Calculated properties

We ran r²SCAN on HSE06 geometries on the phosphorus-chlorine pair (P_{Si}–Cl_{C}) in 4H-SiC (4H polytype, charge -1, spin 1/2, on the hexagonal site of C and the quasi-cubic site of Si, about C1 symmetry, nucleus: Si with 3 C at 1.83 to 1.84 Å and 1 Cl at 2.41 Å, with the most spin) (remark: the isotropic part lacks core polarization) and found that its isotropic ²⁹Si hyperfine parameter A_iso is -103 MHz and its b(²⁹Si) (A∥ = a + 2b) is -39.5 MHz.